GaIn2N8Sc5 (Cm), +0.75% [100] uniaxial strain / DFT (PBEsol) / hole effective mass (harmonic mean over directions) 0.741 m₀ / energy relative to the unstrained structure 0.651 meV/atom / σ_uniaxial (tensile > 0) 2.658 GPa
GePt2SiTi2 (P-4m2) / DFT (PBEsol) / hole effective mass (harmonic mean over directions) 0.698 m₀ / G_VRH 68.93 GPa / E_Hill 182.6 GPa / stiffness matrix element C11 279.3 GPa / stiffness matrix element C12 98.06 GPa